{"formula": "HfZrO4", "sg": "Pc, no. 7", "case": "H_i–C_O center, O site, 2 Hf + 2 Zr neighbours at a mean 2.19 Å, net moment 1 μB at charge 0 and 0 μB at charge -1, metastable form at charge 0", "xc": "HSE06", "remark": "one charge is never the lowest (negative U); the host also self-traps holes; such values missed their lab check", "emission width at 0 K (hole capture at charge -1) [eV]": 0.49}
{"formula": "clean W(110) surface", "case": "surface W atom (bonded to 10 W, and to Cl of the adsorbate; level with the adsorbate-free surface's top heavy atom; one of 3 alike) beside intact adsorbed SiCl4, surface coverage 0.88 nm⁻²", "xc": "r2SCAN+rVV10", "remark": "at best metastable, as a reacted form is lower", "shortest bond length W-W [Å]": 2.71, "longest bond length W-W [Å]": 3.19, "bond length W-Cl (to the adsorbate) [Å]": 2.79}
{"formula": "acid-promoted Al-O bond hydrolysis of Al(OH)2(H2O)-OSi(OH)3 by H3O⁺ in aqueous solution (cluster model of Al silicate)", "case": "3 additional explicit water molecules, 1 M etchant, hydrolysis", "xc": "LC-ωPBE-D3(BJ)/SMD//B3LYP-D4", "remark": "this method missed its lab check; the metal has fewer neighbors than in many solids, so may react far more easily than its film; the metal may hold too few waters; ωB97M-V's barriers on metals are below measured ones; forms with a further bridge, which can be much lower, were left out", "Gibbs energy barrier at 25 °C (largest rise from the reactants or any minimum reached first) [kJ/mol]": 43.6, "log10 of the Eyring rate per bond in s⁻¹ (25 °C, 1 mol/L of etchant)": 5.1}
{"formula": "monoclinic HfO2", "case": "V_Hf–W_Hf center, net magnetization 0 μB (q = 0), 1 μB (q = -1)", "xc": "DD-r2SCAN", "remark": "one charge is never the lowest (negative U); one vibration describes it poorly; from an extrapolated curve; such values missed their lab check", "Huang Rhys factor (charge 0, from the geometry of charge -1)": 49}